Calculations on the N_O defect near the polar-face SiO2/4H-SiC interface (a-SiO2, 0.9 Å from interface 1 with the Si-terminated (0001) face of 4H-SiC, 2-Si-bonded site) with HSE (remark: one site in one model; one charge is only metastable; its rebonding leaves an atom further out short of a bond; not converged with the cell's size; this method missed its lab check) yield a vertical level above valence band of 4H-SiC (charge +2 to +1) of 0.41 eV, a relaxation energy after the vertical transition (charge +2 to +1) of 0.72 eV and a mass-weighted displacement ΔQ between the charge states (+2/+1) of 1.4 amu^½ Å.